DFT results

## Si(001)-2×1:H (otherwise fully H-covered) at +3.0% in-plane strain, reaction Cl* + H* → HCl(g) (recombinative desorption) at neighbouring atoms of two dimers in one row (Si-Cl and Si-H), in-plane supercell area 2.51 nm²
r2SCAN+rVV10 results
remark: this method missed its lab check on barriers
activation barrier: 2.97 eV
reverse barrier (from the adsorbed products): 0.07 eV
overall barrier (largest rise from any state to a later one, desorption included): 3.11 eV

## Fe (Im-3m, #229), Mn solute substituting for Fe at the screw dislocation with Burgers vector 1/2⟨111⟩, b = 1/2⟨111⟩, line direction ⟨111⟩, defect spacing of 7.4 Å along the line
RPBE results
remark: the guest's moment changes sign between sites or methods; functionals differ widely in iron
Hirshfeld moment of Mn (in the bulk): 2.44 μB

## bare Ru(0001) facet, reaction Cu(acac)2 → Cu(acac)* + acac* (dissociative adsorption), in-plane supercell area 1.01 nm²
r2SCAN+rVV10 results
remark: crowded by its periodic images; the saddle covers only a later part of the step; the saddle covers only part of the step
Cu-O distance at the transition state (a bond that the reaction breaks, shorter of two): 2.01 Å
Cu-O distance at the transition state (a bond that the reaction breaks, longer of two): 2.48 Å
lower bound on the transition state's imaginary frequency: 37 cm-1

## adsorption system of BH3 on hydroxylated HfO2(-111) (monoclinic phase), 2.3 terminal and 2.3 bridging OH nm^-2, undissociated, 0.76 molecules/nm²
r2SCAN+rVV10 results
shortest bond from adsorbate H to surface Hf: 2.21 Å
shortest bond from adsorbate B to surface O: 1.50 Å
largest change in B-H bond length on adsorption: 0.069 Å

## one Mo atom on free-standing graphene with a trivacancy
r2SCAN+rVV10 results
remark: this method missed its lab check; may not be converged
energy relative to the free atom (at the transition state for passing through): -7.48 eV
energy relative to bulk Mo (at the transition state for passing through): -1.49 eV
energy relative to an adatom on the pristine sheet (at the transition state for passing through): -7.19 eV

## polar orthorhombic (Pca21) Hf0.5Zr0.5O2 with Gd on 12.5% of the cation sites and compensating vacancies on 3.12% of the O sites, (111) film at -2% biaxial strain, one quasi-random Hf14Zr14Gd4O62 cell
r2SCAN+rVV10 results
remark: not checked against measurements
mean static permittivity (at fixed strain): 22.6
static permittivity normal to the film (at fixed strain): 23.8
mean optical permittivity: 4.77
static permittivity along the long axis a (at fixed strain): 19.9
static permittivity along b (at fixed strain): 23.1
static permittivity along the polar axis c (at fixed strain): 24.9

## reaction Ti(N(CH3)2)2(NH3)Cl2* → Ti(N(CH3)2)2(HCl)(NH2)Cl* on N/Ti-terminated TiN(100)
harmonic transition-state theory on rev-vdW-DF2 results
remark: this method missed its lab check on barriers; probably too high; no saddle, and the path may rise further
log10 of the forward rate constant in s⁻¹ (200 °C): -16.1
log10 of the forward rate constant in s⁻¹ (300 °C): -10.7
log10 of the forward rate constant in s⁻¹ (400 °C): -6.9
log10 of the backward rate constant in s⁻¹ (300 °C): 0.6

## Ru segregated at the Σ9 (114)[1-10] symmetric tilt grain boundary in bcc Mo, A = 0.84 nm² per solute
PBEsol results
remark: the same calculation in r2SCAN missed its lab check
segregation energy from a substitutional site in bulk Mo (negative if bound) (most stable site): -1.11 eV